Simulation summary

compound  symmetry  case  method  result
Ti2VSi3  Amm2  +1.6% biaxial strain in the (100) plane, other dimensions held  WC  density of states within about 0.2 eV of the Fermi level 0.697 states/eV per atom
CaNi3ZnAl  P2/m  -1.5% uniaxial strain along [100], other dimensions held  HISS  density of states within about 0.2 eV of the Fermi level 0.357 states/eV per atom; energy relative to the unstrained cell 1.719 meV/atom; uniaxial stress, positive in tension -2.591 GPa
Ti3Zn2Ga  P4/mmm  -0.75% biaxial strain in the (001) plane  HISS  density of states within about 0.2 eV of the Fermi level 0.611 states/eV per atom; energy relative to the unstrained cell 1.213 meV/atom; mean in-plane stress, positive in tension -1.642 GPa
3R-tantalum disulphide  -  -2% biaxial strain in the (0001) plane  HSE06+D3(BJ)  density of states within about 0.2 eV of the Fermi level 0.564 states/eV per atom; mean Fermi velocity 3.607 10⁵ m/s; energy relative to the unstrained cell 14.51 meV/atom; mean in-plane stress, positive in tension -6.585 GPa
Ba3MgO  Pm-3m  -  r²SCAN+D3(BJ)  density of states within about 0.2 eV of the Fermi level 0.897 states/eV per atom
Y3InO  Pm-3m  on the lattice of Y3AlO  PBEsol  density of states within about 0.2 eV of the Fermi level 0.520 states/eV per atom; Drude plasma energy (mean over directions) 3.991 eV; resistivity times mean free path, ρλ (mean over directions) 15.44 10⁻¹⁶ Ω m²
Hf4CoAg  P4/mmm  -  HSE06  density of states within about 0.2 eV of the Fermi level 0.405 states/eV per atom; spin polarisation near the Fermi level -30.63 %; largest spin moment on one atom 1.713 μB
Be2Si  Fm-3m  -  r2SCAN  density of states within about 0.2 eV of the Fermi level 0.127 states/eV per atom
3R-niobium(IV) selenide  -  +1% biaxial strain in the (0001) plane  rVV10  density of states within about 0.2 eV of the Fermi level 1.032 states/eV per atom; mean Fermi velocity 2.172 10⁵ m/s; energy relative to the unstrained cell 2.506 meV/atom; mean in-plane stress, positive in tension 1.655 GPa
PdAg5  Cmmm  +2.4% biaxial strain in the (100) plane  r²SCAN+D3(BJ)-ATM  density of states within about 0.2 eV of the Fermi level 0.257 states/eV per atom; energy relative to the unstrained cell 5.538 meV/atom; mean in-plane stress, positive in tension 2.038 GPa
MnCo4Ga3  R-3m  -3.6% biaxial strain in the (0001) plane  LDA  density of states within about 0.2 eV of the Fermi level 0.541 states/eV per atom; spin polarisation near the Fermi level 45.55 %; largest spin moment on one atom 2.745 μB
Ti2Ag  I4/mmm  -0.5% uniaxial strain along [001]  HSE06  density of states within about 0.2 eV of the Fermi level 0.373 states/eV per atom; mean Fermi velocity 5.332 10⁵ m/s; energy relative to the unstrained cell 0.111 meV/atom; uniaxial stress, positive in tension -0.236 GPa
Ra2LaMoO6  Fm-3m  -  PBEsol  density of states within about 0.2 eV of the Fermi level 0.374 states/eV per atom
rutile ruthenia  -  -  HISS  density of states within about 0.2 eV of the Fermi level 0.108 states/eV per atom
TaTiZnGa  I-4m2  on the lattice of ZrTiZnGa  HSE06  density of states within about 0.2 eV of the Fermi level 0.505 states/eV per atom; mean Fermi velocity 4.938 10⁵ m/s
Ta2CoAl3  R-3m  +0.5% uniaxial strain along [11-20]  TM  density of states within about 0.2 eV of the Fermi level 0.782 states/eV per atom; energy relative to the unstrained cell 0.326 meV/atom; uniaxial stress, positive in tension 1.519 GPa
HfZrMoNi  P4mm  -  HSE06  density of states within about 0.2 eV of the Fermi level 0.626 states/eV per atom; mean Fermi velocity 4.207 10⁵ m/s
WMo5  C2/m  -  LDA (VWN)  density of states within about 0.2 eV of the Fermi level 0.601 states/eV per atom
Nb3Mo3AlSn  R3  -  OFR2  density of states within about 0.2 eV of the Fermi level 0.680 states/eV per atom
ScAlGe  P-62m  -  rSCAN  density of states within about 0.2 eV of the Fermi level 0.395 states/eV per atom
VTi2SiC4  P3m1  -  WC  density of states within about 0.2 eV of the Fermi level 0.351 states/eV per atom
Nb5Fe  P4/mmm  +1.6% biaxial strain in the (001) plane, other dimensions held  LDA  density of states within about 0.2 eV of the Fermi level 0.984 states/eV per atom; spin polarisation near the Fermi level 1.82 %; largest spin moment on one atom 0.699 μB; energy relative to the unstrained cell 11.51 meV/atom; mean in-plane stress, positive in tension 6.865 GPa
RuAu3  Cmmm  on the lattice of RuRh3  TPSS  density of states within about 0.2 eV of the Fermi level 0.797 states/eV per atom; mean Fermi velocity 3.879 10⁵ m/s
Ta2Nb2CN  Imm2  on the lattice of Ta2Mo2CN  PBEsol  density of states within about 0.2 eV of the Fermi level 0.737 states/eV per atom; Drude plasma energy (mean over directions) 4.077 eV; resistivity times mean free path, ρλ (mean over directions) 10.15 10⁻¹⁶ Ω m²